When cleavage of the SeO2Cl–Cl bond in gas-phase SeO2Cl2 is calculated with CCSD(T)//ωB97X-D3(BJ) (remark: not checked against measurements), the energy required to break the bond at T = 0 K is 2.05 eV. When the gas-phase dissociation Ga(EtCp) → Ga + EtCp is calculated with B2GP-PLYP-D3(BJ)//ωB97X-D3(BJ) (remark: not checked against measurements), the energy required to break the bond at T = 0 K is 3.67 eV.